{"formula": "GaBNP", "case": "neutral Ga vacancy in a sheet, 32-atom cell", "xc": "DFT-PBEsol", "vertical distance between the top and bottom atoms [angstrom]": 3.985, "maximum displacement of a host atom from its unrelaxed position [angstrom]": 0.700}
{"formula": "Pb4SSe2Te(110)", "sg": "P4/mmm", "case": "6.2 Å film", "xc": "hybrid DFT (HSE06)", "surface energy per unit area [J/m2]": 0.06}
{"formula": "Cs2LiMnH6", "sg": "P-3", "case": "neutral He in an interstitial position, 30-atom cell", "xc": "DFT (LDA)", "calculated max. energy gap near EF [eV]": 1.083, "calculated energy separation between the highest filled and lowest empty states [eV]": 0.000}
{"formula": "AlB2-type GdB2(11-20)", "case": "8.2 Å film", "xc": "DFT-PBEsol", "total magnetic moment per atom [μ_B/atom]": 2.36}